compound  symmetry  method  remark  directionally averaged hole effective mass (harmonic mean) [m_e]
monoclinic Sc3Ag3Te2Se4  C2/m, #12  DFT-PBEsol  doubtful: the gap is so narrow that the bands may be inverted  0.219